Calculated properties

We ran ωB97X-D3(BJ) on the gas-phase reaction Al(CH3CH(CH3)O)(CH3)2 + Si(OH)(CH3)(OSiH3)2 → Al(OSi(CH3)(OSiH3)2)(CH3CH(CH3)O)(CH3) + CH4 (second reactant: a molecular model of a silanol beside a methyl; surface modeled: a low-k organosilicate) and found that its length of the newly formed H–C bond in the second product is 1.10 Å and its Mayer bond order between the newly bonded H and C atoms in the second product is 1.00.
When the gas-phase reaction MoH2Cp2 + Si(NH2)4 → MoH2(NHSi(NH2)3)Cp + CpH (second reactant: a molecular model of an amino group; surface modeled: silicon nitride) is calculated with ωB97X-D3(BJ), the length of the newly formed H–C bond in the second product is 1.11 Å and the Mayer bond order between the newly bonded H and C atoms in the second product is 0.92.
We ran ωB97X-D3(BJ) on the transition state of the gas-phase reaction Ru(EtCp)(dmpd) + Si(OH)(NH2)3 → Ru(OSi(NH2)3)(EtCp) + Hdmpd (singlet path; second reactant: a molecular model of a silanol on nitride; surface modeled: silicon nitride; Hdmpd: 2,4-dimethyl-1,3-pentadiene, dmpd: 2,4-dimethylpentadienyl) and found that its interatomic distance R(H-C) of the incipient bond is 1.37 Å and its H–C Mayer bond order (forming bond) is 0.57.
When the product complex of the gas-phase protolysis Ni(CH2CHCH2)Cp + HI → NiCpI + CH3CHCH2 (singlet) is calculated with ωB97X-D3(BJ), the H–C distance (bond formed in the reaction) is 1.10 Å and the H-C Mayer bond order (bond formed by the reaction) is 0.96.
We ran ωB97X-D3(BJ) on the transition state of the gas-phase reaction HfCp2Cl2 + Si(OH)(CH3)(OSiH3)2 → Hf(OSi(CH3)(OSiH3)2)CpCl2 + CpH (singlet path; second reactant: a molecular model of a silanol beside a methyl; surface modeled: a low-k organosilicate) and found that its interatomic distance R(H-C) of the incipient bond is 1.37 Å and its H–C Mayer bond order (forming bond) is 0.53.
We ran ωB97X-D3(BJ) on the product complex of the gas-phase protolysis Mo(CH2CHCH2)Cp(CO)2 + CH3OH → Mo(CH2CHCH2)(CH3O)(CO)2 + CpH (singlet) and found that its H–C distance (bond formed in the reaction) is 1.10 Å and its H-C Mayer bond order (bond formed by the reaction) is 0.92.
When the reactant complex of the gas-phase protolysis MoCp(CO)2(NO) + HCOOH → Mo(HCOO)(CO)2(NO) + CpH (singlet) is calculated with ωB97X-D3(BJ), the H–C distance (bond formed in the reaction) is 4.52 Å and the H-C Mayer bond order (bond formed by the reaction) is 0.00.
When the transition state of the gas-phase reaction CoCp2 + Si(OH)4 → Co(OSi(OH)3)Cp + CpH (quartet path; second reactant: a molecular model of a silanol, in a model with no Si-H; surface modeled: silica) is calculated with ωB97X-D3(BJ), the interatomic distance R(H-C) of the incipient bond is 1.35 Å and the H–C Mayer bond order (forming bond) is 0.54.